Crystal  Method  Result
homogeneous gas-phase protolytic reaction between HfCl4 and PH3 producing Hf(PH2)Cl3 and HCl  ωB97X-D3(BJ)  Hf-Cl distance (reacting bond in the first reactant) 2.31 Å; Hf-Cl Mayer bond order (reacting bond in the first reactant) 1.17; Hirshfeld charge on the Hf in the first reactant 0.66 e; H-P distance (reacting bond in the second reactant) 1.42 Å; H-P Mayer bond order (reacting bond in the second reactant) 0.98
homogeneous gas-phase protolytic reaction between HfCl3F and HCl producing HfCl4 and HF  ωB97X-D3(BJ)  Hf-Cl distance (new bond in the first product) 2.31 Å; Hf-Cl Mayer bond order (new bond in the first product) 1.17; Hirshfeld charge on the Hf in the first product 0.66 e; H-F distance (new bond in the second product) 0.93 Å; H-F Mayer bond order (new bond in the second product) 0.97
gas-phase ligand-exchange reaction HfH3Cl + SiH4 → HfH4 + SiH3Cl  ωB97X-D3(BJ)  Hf-Cl distance (reacting bond in the first reactant) 2.32 Å; Hf-Cl Mayer bond order (reacting bond in the first reactant) 1.15; Hirshfeld charge on the Hf in the first reactant 0.72 e; Si-H distance (reacting bond in the second reactant) 1.48 Å; Si-H Mayer bond order (reacting bond in the second reactant) 0.96; Hirshfeld charge on the Si in the second reactant 0.29 e